* Bi2O2Se (space group I4/mmm): PBEsol lowest optical-branch frequency at the BZ center (negative for an imaginary mode) 55.48 1/cm
* CdIn2GeSbAs3 (space group Cm, No. 8), +1.5% uniaxial strain along [010], other dimensions held: B3LYP+SOC strain energy Es 1.724 meV/atom, uniaxial stress (+ tensile, − compressive) 1.207 GPa
* ordered ZnS0.4Se0.2Te0.4 (space group I-4m2, No. 119): r2SCAN ΔEf -0.75 eV per atom
* CaZnSiTe4 (space group I-4, No. 82): HSE06 (remark: doubtful: it includes the strain energy of another functional's geometry) ΔE_mix vs. I-42m Ca2SiTe4 and I-42m Zn2SiTe4 -7.825 meV/atom
* VNi2 (space group Immm, No. 71), on the lattice of MoNi2: r2SCAN mean nearest-neighbour (NN) spacing 2.533 Å, mean distance d_avg of the 12 nearest atoms from the V site 2.573 Å
* TaMoIr2 (space group I-4m2, No. 119), on the lattice of TaFeIr2: optB88-vdW N(E) within ~0.2 eV of EF 0.827 states/eV per atom, average Fermi velocity 4.274 10⁵ m/s
* ZnAl2SeTe3 (space group P1, No. 1): SG4 ΔEf -0.44 eV per atom
* ordered Ga0.5Al0.5P (space group R-3m, No. 166): PET-OMAD-S (machine-learned potential) average volume per atom 20.5 A^3/atom
* ordered Mg0.25Cd0.75Se0.25Te0.25S0.5 (space group Amm2, No. 38): BEEF-vdW average volume per atom 29.3 A^3/atom
* MnNi5 (space group Cmmm): LDA total magnetic moment per atom 0.94 μB per atom
* ScZr2MgN (space group P4/mmm), on the lattice of ScZr2ZnN: PBEsol (remark: without LO-TO splitting) highest phonon wavenumber at q = 0 (without LO–TO splitting) 605 1/cm
* Ba2La4S5O3 (space group Cm, No. 8): PBEsol electron band mass 0.62 m0